DFT results

* Ga$_{2}$STe$_{2}$ [Cc]: GAM (remark: doubtful: it includes the strain energy of another functional's geometry) energy of mixing ΔE$_{mix}$ (reference states: Ga$_{2}$S$_{3}$ and Ga$_{2}$Te$_{3}$, both in space group I41md) -4.860 meV/atom